First-principles data

When monoclinic Sc₂InAlN₄ in P2/m (-1.5% biaxial strain parallel to (001), zero out-of-plane strain) is calculated with LDA, the lowest optical phonon at the zone centre (negative if imaginary) is 163.7 cm⁻¹, the mean electronic relative permittivity is 8.371 and the long-wavelength refractive index (mean over directions) is 2.893.
We ran RPBE on cubic Rb₂SbBr₆ in Fm3̄m (-3% biaxial strain parallel to (001), zero out-of-plane strain) and found that its density of states within about 0.2 eV of the Fermi level is 0.294 states/eV per atom.